First-principles data

r²SCAN with HSE06 band edges predicts that Si substituting for N in Li8 N2 Te1 (I41md, #109) (remark: further charges may be stable) has a number of singly occupied orbitals in the +3 charge state of 0.00, a number of singly occupied orbitals in the 0 charge state of 1 and a number of singly occupied orbitals in the -1 charge state of 0.00.
hybrid DFT (HSE06) predicts that a missing B atom in h-boron nitride (P63/mmc, #194) (remark: v_B(-3) may not be converged; v_B can rearrange into a lower defect) has a M_tot (q = -3) of 0 μ_B.